intermetallic CoPt (No. 129) by DFT-r2SCAN => main component V_zz of the EFG tensor at Co 0.58 ×10²¹ V/m², EFG asymmetry parameter η at the Co site 0.00, absolute value of the nuclear quadrupole coupling constant of cobalt 5.94 MHz, highest pure quadrupole resonance frequency of cobalt 1.27 MHz
nickel cobalt manganese telluride NiCo₂MnTe₆ (No. 146) by DFT-r2SCAN => main component V_zz of the EFG tensor at Ni -0.33 ×10²¹ V/m², EFG asymmetry parameter η at the Ni site 0.00, absolute value of the nuclear quadrupole coupling constant of nickel 1.28 MHz, highest pure quadrupole resonance frequency of nickel 0.639 MHz, main component V_zz of the EFG tensor at Mn 0.69 ×10²¹ V/m², EFG asymmetry parameter η at the Mn site 0.00
Pd2AgBi2 (Immm) by DFT-r2SCAN => main component V_zz of the EFG tensor at Pd -4.91 ×10²¹ V/m², EFG asymmetry parameter η at the Pd site 0.30, absolute value of the nuclear quadrupole coupling constant of palladium 78.3 MHz, highest pure quadrupole resonance frequency of palladium 23.1 MHz, main component V_zz of the EFG tensor at Ag 7.68 ×10²¹ V/m², EFG asymmetry parameter η at the Ag site 0.76
intermetallic LaRh₅ (No. 74) by DFT-r2SCAN => main component V_zz of the EFG tensor at La 7.44 ×10²¹ V/m², EFG asymmetry parameter η at the La site 0.22, absolute value of the nuclear quadrupole coupling constant of lanthanum 37.1 MHz, highest pure quadrupole resonance frequency of lanthanum 7.90 MHz
lanthanum palladium indium silicide La₂Pd₃InSi₄ (No. 115) by DFT-r2SCAN => main component V_zz of the EFG tensor at La 5.68 ×10²¹ V/m², EFG asymmetry parameter η at the La site 0.60, absolute value of the nuclear quadrupole coupling constant of lanthanum 28.3 MHz, highest pure quadrupole resonance frequency of lanthanum 5.84 MHz, main component V_zz of the EFG tensor at In -6.99 ×10²¹ V/m², EFG asymmetry parameter η at the In site 0.00
intermetallic Sr₂Mg₆Zn (No. 12) by DFT-r2SCAN => main component V_zz of the EFG tensor at Sr -1.24 ×10²¹ V/m², EFG asymmetry parameter η at the Sr site 0.67, absolute value of the nuclear quadrupole coupling constant of strontium 9.15 MHz, highest pure quadrupole resonance frequency of strontium 1.47 MHz, main component V_zz of the EFG tensor at Zn -2.48 ×10²¹ V/m², EFG asymmetry parameter η at the Zn site 0.10
lutetium chromium hydride Lu₂CrH₆ (No. 225) by DFT-r2SCAN => main component V_zz of the EFG tensor at Lu 0.00 ×10²¹ V/m², main component V_zz of the EFG tensor at Cr 0.00 ×10²¹ V/m², main component V_zz of the EFG tensor at H 0.64 ×10²¹ V/m², EFG asymmetry parameter η at the H site 0.00, absolute value of the nuclear quadrupole coupling constant of hydrogen 0.044 MHz, highest pure quadrupole resonance frequency of hydrogen 0.033 MHz
magnesium gallium phosphide MgGa₂P₂ (No. 194) by DFT-r2SCAN => main component V_zz of the EFG tensor at Mg 0.15 ×10²¹ V/m², EFG asymmetry parameter η at the Mg site 0.00, absolute value of the nuclear quadrupole coupling constant of magnesium 0.705 MHz, highest pure quadrupole resonance frequency of magnesium 0.212 MHz, main component V_zz of the EFG tensor at Ga -6.27 ×10²¹ V/m², EFG asymmetry parameter η at the Ga site 0.00